Computed values

[r²SCAN+D3(BJ)] GeSSe₉Sn₄ (P1), neutral native S interstitial, relative to the pure elements, supercell of 30 atoms (remark: doubtful: it includes the strain energy of another functional's geometry): formation energy E_f = 0.7 eV